transition-state theory on optB88-vdW//r2SCAN+rVV10 run on α-cristobalite SiO2(101) with 4.9 single silanols per nm², reaction Ru(PhEt)(Et-chd) → Ru(PhEt)* + Et-chd (with further changes of bonds; Ru(PhEt)(Et-chd) = (1-ethyl-1,4-cyclohexadiene)(ethylbenzene)ruthenium), 1.63 nm² cell, gas at 10 Pa (remark: not checked against measurements; other bonds change too; with estimated vibrations) finished: log10 of the desorption rate constant of the gaseous product in s⁻¹ at 250 °C = 12.4
transition-state theory on ωB97M-V//r2SCAN+rVV10 run on amorphous Si3N4 with 4.3×10¹⁴ cm⁻² NH2 and 4.3×10¹⁴ cm⁻² NH, reaction [C4H10O3Si]H* + Ru(EtCp)2 → [C4H10O3Si]Ru(EtCp)* + EtCpH (Ru(EtCp)2 = bis(ethylcyclopentadienyl)ruthenium) at a full inhibitor layer of butyltrihydroxysilane (bound by Si(nBu)(OH)3 + NH2* → SiC4H11O3* + NH3; 3.4 per nm²), surface cell area 1.16 nm², p = 10 Pa (remark: not checked against measurements; its edge-sharing tetrahedra may be unusually reactive; one patch of a glass that a learned potential made; the slab has a lower form; with estimated vibrations) finished: log10 of the desorption rate constant of the gaseous product in s⁻¹ at 250 °C = 11.4
transition-state theory on optB88-vdW//r2SCAN+rVV10 run on HfO2(-111) (monoclinic, hydroxylated, terminal OH 2.3/nm², bridging OH 2.3/nm²), reaction [C6H6N]* + HfCl4 → Cl* + [C6H6N]HfCl3 at a full inhibitor layer of aniline (bound by aniline + OH* → C6H6N* + H2O; 4.6 per nm²), surface cell area 1.31 nm², p = 10 Pa (remark: not checked against measurements; with estimated vibrations) finished: log10 of the desorption rate constant of the gaseous product in s⁻¹ at 250 °C = 11.9
transition-state theory on optB88-vdW//r2SCAN+rVV10 run on hydroxylated m-ZrO2(-111) with 4.5 × 10¹⁴ bridging OH/cm², reaction [C4H10O3P]H* + Ru(EtCp)2 → [C4H10O3P]Ru(EtCp)* + EtCpH (Ru(EtCp)2 = bis(ethylcyclopentadienyl)ruthenium) at a full inhibitor layer of butylphosphonic acid (bound by BuPO3H2 + OH* → PC4H10O3* + H2O; 4.5 per nm²), less one molecule per cell,, surface cell area 1.33 nm², p = 10 Pa (remark: not checked against measurements; the reference layer relaxed to a lower form; with estimated vibrations) finished: log10 of the desorption rate constant of the gaseous product in s⁻¹ at 250 °C = 7.5
transition-state theory on optB88-vdW//r2SCAN+rVV10 run on amorphous Al2O3 with 7.2 OH/nm², reaction [C4H9O3P]H* + Ru(EtCp)2 → [C4H9O3P]Ru(EtCp)* + EtCpH (Ru(EtCp)2 = bis(ethylcyclopentadienyl)ruthenium) at a full inhibitor layer of butylphosphonic acid (bound by BuPO3H2 + OH* → PC4H10O3* + H2O; 5.4 per nm²), less one molecule per cell,, surface cell area 1.11 nm², p = 10 Pa (remark: not checked against measurements; one patch of a glass that a learned potential made; the reference layer relaxed to a lower form; the slab has a lower form; with estimated vibrations) finished: log10 of the desorption rate constant of the gaseous product in s⁻¹ at 250 °C = 12.3
transition-state theory on ωB97M-V//r2SCAN+rVV10 run on hydrogen-passivated Si0.5Ge0.5(100)-(2×1) surface with a single H on every dimer atom, reaction Ge-H* + Hf(NEtMe)4 → Ge-Hf(NEtMe)3* + HNEtMe (Hf(NEtMe)4 = tetrakis(ethylmethylamido)hafnium), surface cell area 1.22 nm², p = 10 Pa (remark: not checked against measurements; one random arrangement of the alloy) finished: log10 of the desorption rate constant of the gaseous product in s⁻¹ at 250 °C = 13.0
transition-state theory on optB88-vdW//r2SCAN+rVV10 run on Si(100)-(2×1):Cl with one Cl per dimer atom, reaction Cl* + Hf(MeCp)2Me(OMe) → Me* + Hf(MeCp)2Cl(OMe) (Hf(MeCp)2Me(OMe) = methoxo(methyl)bis(methylcyclopentadienyl)hafnium), surface cell area 1.18 nm², p = 10 Pa (remark: not checked against measurements) finished: log10 of the desorption rate constant of the gaseous product in s⁻¹ at 250 °C = 12.7
transition-state theory on HSE06-D3(BJ)//r2SCAN+rVV10 run on hydroxyl-covered hexagonal La2O3(0001) (OH coverage 10.0 nm⁻²), reaction [C6H6N]* + MoO2Cl2 → Cl* + [C6H6N]MoO2Cl at a full inhibitor layer of aniline (bound by aniline + OH* → C6H6N* + H2O; 3.3 per nm²), surface cell area 1.20 nm², p = 10 Pa (remark: not checked against measurements; other bonds change too; the separated products may be too high; the slab has a lower form; the surface has many forms, and lower ones may exist; with estimated vibrations) finished: log10 of the desorption rate constant of the gaseous product in s⁻¹ at 400 °C = 11.3
transition-state theory on r2SCAN+rVV10 run on bare Ru(0001) slab, reaction C2F3O2* + H2 → CF3COOH + H* at a full inhibitor layer of CF3COOH (bound by CF3COOH → C2O2F3* + ½ H2; 6.3 per nm²), surface cell area 1.57 nm², p = 10 Pa (remark: this method missed its lab check on layers' densities and losses) finished: log10 of the desorption rate constant of the gaseous product in s⁻¹ at 250 °C = 12.7, log10 of the reactive sticking coefficient at 250 °C = -5.8
transition-state theory on r2SCAN+rVV10 run on bare Pt(111), reaction C2H5O* + H2O → EtOH + OH* at a full inhibitor layer of ethanol (bound by EtOH → C2H5O* + ½ H2; 4.2 per nm²), 1.67 nm² cell, gas at 10 Pa (remark: this method missed its lab check on layers' densities and losses; other bonds change too) finished: log10 of the desorption rate constant of the gaseous product in s⁻¹ at 250 °C = 8.7, log10 of the reactive sticking coefficient at 250 °C = -8.9
transition-state theory on r2SCAN+rVV10 run on bare W(110), reaction C6H6N* + H2 → aniline + H* at a full inhibitor layer of aniline (bound by aniline → C6H6N* + ½ H2; 2.7 per nm²), 1.48 nm² cell, gas at 10 Pa (remark: this method missed its lab check on layers' densities and losses) finished: log10 of the desorption rate constant of the gaseous product in s⁻¹ at 250 °C = -4.9, log10 of the reactive sticking coefficient at 250 °C = -17.9
transition-state theory on r2SCAN+rVV10 run on Cu2O(100) with 5.6 bridging OH per nm² (a model of copper's native oxide), carrying the product of O-H* + MoO2(acac)2 → O-MoO2(acac)* + Hacac, reaction MoO2(acac)* + H2 → MoHO2* + Hacac, surface cell area 1.43 nm², p = 10 Pa (remark: not checked against measurements; the precursor's own reaction is doubtful) finished: log10 of the desorption rate constant of the gaseous product in s⁻¹ at 250 °C = 10.2, log10 of the reactive sticking coefficient at 250 °C = -13.2